Simulation summary

Calculations on Fe3Te in P4/nmm (double counting: fixed, bands: r2scan, kelvin: 600, wavelength: 5000) with r2SCAN+DMFT at 600 K with no U on the anions and a fixed double counting, paramagnetic, from the conductivity under 0.5 eV yield an effective plasma frequency ω_p from the DMFT optical spectral weight below 0.5 eV of 3.32 eV.
With r2SCAN+DMFT at 600 K with no U on the anions, paramagnetic, from the conductivity under 0.5 eV, we obtain for monoclinic HfTi3N5 in C2/m, monoclinic an effective plasma frequency ω_p from the DMFT optical spectral weight below 0.5 eV of 2.90 eV.
With r2SCAN+DMFT at 600 K with no U on the anions, paramagnetic, from the conductivity under 0.5 eV, we obtain for tetragonal Ti4N5 in I4/m, tetragonal (double counting: following, bands: r2scan, kelvin: 600, wavelength: 5000) an effective plasma frequency ω_p from the DMFT optical spectral weight below 0.5 eV of 3.57 eV.
Calculations on NiFe2Al2Te3 in P-3m1 (double counting: fixed, bands: r2scan, kelvin: 600, wavelength: 5000) with r2SCAN+DMFT at 600 K with no U on the anions and a fixed double counting, paramagnetic, from the conductivity under 0.5 eV yield an effective plasma frequency ω_p from the DMFT optical spectral weight below 0.5 eV of 2.38 eV.
Calculations on tetragonal Er2CoB6 in P4/mbm, tetragonal (double counting: fixed, bands: r2scan, kelvin: 600, wavelength: 5000) with r2SCAN+DMFT at 600 K with a fixed double counting, paramagnetic, from the conductivity under 0.5 eV yield an effective plasma frequency ω_p from the DMFT optical spectral weight below 0.5 eV of 3.65 eV.
Calculations on rhombohedral ZnNi9Si2AsO16 in R-3m, rhombohedral (double counting: following, bands: r2scan, kelvin: 600, wavelength: 5000) with r2SCAN+DMFT at 600 K with no U on the anions, paramagnetic, from the conductivity under 0.5 eV yield an effective plasma frequency ω_p from the DMFT optical spectral weight below 0.5 eV of 1.30 eV.
With PBEsol+DMFT at 600 K with no U on the anions, paramagnetic, from the conductivity under 0.5 eV, we obtain for orthorhombic TlFeO3 in Pnma, orthorhombic (double counting: following, bands: pbesol, kelvin: 600, wavelength: 633) (remark: as a metal, which may be false) an effective plasma frequency ω_p from the DMFT optical spectral weight below 0.5 eV of 1.64 eV.
With r2SCAN+DMFT at 600 K with no U on the anions, paramagnetic, from the conductivity under 0.5 eV, we obtain for triclinic Sc7Ti4N12 in P-1, triclinic (double counting: following, bands: r2scan, kelvin: 600, wavelength: 5000) an effective plasma frequency ω_p from the DMFT optical spectral weight below 0.5 eV of 2.56 eV.